Compound	Symmetry	Case	Method	Remark	Result
Cr3Si-type V$_3$Ni	-	-	r²SCAN	-	square root of the Fermi-surface average of v_F² 1.81 10⁵ m/s; Drude plasma frequency for E ∥ a 2.52 eV; ω$_p$,b 2.52 eV; unscreened plasma frequency along c 2.52 eV
wolframite-type manganese molybdate	P2/c	-	r²SCAN+U, with HSE06's ε∞	-	ω$_{max}$(Γ) with LO–TO splitting 875 cm-1
Ag$_2$ZnSiTe$_2$S$_2$	C2	-	HSE06	-	calculated E$_g$^dir 1.64 eV; calculated density 5.18 g/cm3; E$_{hull}$ (compound itself excluded from the hull) 98 meV/atom
NbGeAs	P4/nmm	-	r²SCAN, with independent particles	-	film k at 365 nm 2.85; 365 nm refractive index (RI) of the film 4.24
SrSnGeO$_5$	C2/c	-	r²SCANh	-	calculated band gap E$_g$ 4.24 eV
L12 Ni$_3$Ge	Pm$\bar{3}$m	-	phonons alone in PBEsol, at 300 K	-	electron MFP at room temperature 12.5 nm
Hf2CSe	P63/mmc	wavelength: 633, thickness: 10	r²SCAN+rVV10	-	b* 11; CIE 1976 a,b chroma 12; solar absorptance of a flat surface 48 %; visible light transmittance of a film 10 nm thick 39 %; hyperbolic bandwidth 0.00 eV; difference in reflectivity between polarization directions at a wavelength of 633 nm 20 points
ScAu$_4$In	I$\bar{4}$	-	r²SCAN	-	calculated density 13.62 g/cm3; E$_{coh}$ 3.76 eV/atom; electronic density of states at the Fermi level N(E$_F$) 0.151 per eV per atom
Ag$_2$Au$_2$In(1 1 1)	C2/c	-	r²SCAN	-	surface energy 0.87 J/m^2
Li$_5$NbO$_5$(1 1 $\bar{1}$)	C2/m	-	r²SCAN	-	IP 5.70 eV
Sr$_3$Ga$_2$P$_4$	C2/c	-	fully quasi-harmonic phonons in HSE06 (with r²SCAN's k-mesh correction)	-	full-QHA orientation-averaged linear expansion coefficient α$_L$ at room temperature with the HSE06 hybrid functional 13.0 ppm/°C
langasite-type Sr$_3$Fe$_3$TaSi$_2$O$_{14}$	-	-	HSE06	the magnetic order is undecided	maximum on-site magnetic moment 3.85 μ_B; net magnetization 0.19 T; E(lowest non-FM order) − E(FM) -18 meV per magnetic atom
BaY2(SeO3)4	P-1	gap: HSE06, wavelength: 589, thickness: 500	r²SCAN with independent particles and HSE06's gap	-	difference in optical absorption threshold between polarizations 0.21 eV; α at λ = 589 nm 0.00 per μm; photovoltaic efficiency limit for an absorber thickness of 500 nm 0.0 %; electronic contribution to the relative permittivity at the independent-particle level 3.08; V$_d$ 41.3
Hf$_9$Cr$_4$Fe	P6$_3$/mmc	-	r²SCAN	-	ω$_p$,mid/ω$_p$,max (principal values) 0.74; solar absorptance of a flat surface 42 %; visible light transmittance of a film 200 nm thick 0.00 %; localized surface plasmon resonance quality factor −ε$_1$/ε$_2$ at 555 nm 0.06; reflectance at 555 nm 55 %; difference in reflectivity between polarization directions at a wavelength of 555 nm 3 points
MgScAlO$_4$	R3m	-	r²SCAN	-	ΔE$_f$ -3.38 eV/atom
Ti$_3$O$_3$N$_2$	Cmcm	-	r²SCAN+U	-	ΔE$_f$ -2.50 eV/atom